Computed values

Crystal & Space group & Case & Theory & Remark & Result \\
\hline
V3MnGa2C2 & P3m1 & - & PBEsol+DMFT & - & largest lasting moment of a d shell in the paramagnet 1.644 μB; largest instantaneous moment of a d shell 2.471 μB \\
Sr2TeCl2 & P-3m1 & - & r²SCAN+rVV10 & doubtful & hole mass (harmonic mean over directions) 0.817 m_e \\
thiourea (CH4N2S) & Pnma & pressure: 4.5 GPa & r²SCAN-L & - & computed band gap 3.1 eV \\
HfSe & P63/mmc & lattice fixed to that of TiSe & HSEsol & - & computed band gap 0.0 eV \\